compound	space group	method	remark	formation energy from the elements [eV atom⁻¹]
orthorhombic MoWRu4Ni4	Amm2	MACE-MPA-0 (machine-learned potential)	-	0.14
orthorhombic SnSSe	Pmc21	HSE06+D3(BJ)	doubtful: it includes the strain energy of another functional's geometry	-0.51
tetragonal IrPdNi4Ge4Si2	I4mm	HSE	-	-0.22
orthorhombic Sc3Au3ZnSn2	Amm2	PET-MAD-S 1.6 (machine-learned potential)	-	-0.69
monoclinic K5RbBr6	Cm	PET-OMAD-S+D3(BJ) (machine-learned potential)	-	-1.96
tetragonal YCoSb2	P4/nmm	HSE	doubtful: it includes the strain energy of another functional's geometry	-0.72
monoclinic WV2MoSe8	Cm	MACE-MPA-0 (machine-learned potential)	doubtful: it includes the strain energy of another functional's geometry	-0.64
rhombohedral BaSrRhGe	R3m	r2SCAN+SOC	-	-0.57
orthorhombic ZrSnS4	Imma	MACE-MPA-0 (machine-learned potential)	-	-0.92
monoclinic Cd2HgO3	Cc	PBEsol+D3	doubtful: it includes the strain energy of another functional's geometry	-1.11
Co7Pd4Ni5	Pmm2	HSE	doubtful: the cell isn't fully relaxed	-0.18
trigonal RhPt2Ga2	P-3m1	r2SCAN+SOC	-	-0.57
tetragonal CoSn2	I4/mcm	HSE	doubtful: it includes the strain energy of another functional's geometry	0.17
orthorhombic Fe3CoB2	Fmm2	r²SCAN	-	-0.24
orthorhombic Mo2WNi3P3	Amm2	DFT-LDA	doubtful: it includes the strain energy of another functional's geometry	-0.61
hexagonal Ti4BiN2S	P-6m2	r²SCAN	-	-1.38
tetragonal TiIr2Ga	I4/mmm	optPBE-vdW	doubtful: it includes the strain energy of another functional's geometry	-0.78
orthorhombic Sc3GeTe2	Fddd	r²SCAN	-	-1.28
SrMgAg2Ga2	P-3m1	PET-OMat-S (machine-learned potential)	-	-0.32
rhombohedral BaSrPbV2O8	R3m	WC	doubtful: it includes the strain energy of another functional's geometry	-2.54
SrPdSi3	I4mm	optPBE-vdW	doubtful: it includes the strain energy of another functional's geometry	-0.48
monoclinic HfTiNb4Ga6	C2/m	r2SCAN+SOC	doubtful: it includes the strain energy of another functional's geometry	-0.37
monoclinic Ba4SnGeP4	P21	r²SCAN	-	-1.02
hexagonal Mg3Y3PtCu2	P-62m	r²SCAN	-	-0.47